Simulation summary

Ag(111) [Fm-3m]/ZnTiO3(0001) [R-3] stack / r²SCAN+rVV10 (remark: this method failed a lab check: work of separation) / work of separation: 1.10 J/m²
Sm(0001) [P63/mmc]/PrCd(111) [Pm-3m] stack / r²SCAN+rVV10 / work of separation: 1.96 J/m² / shortest distance across: 3.01 Å / contact potential: -0.337 eV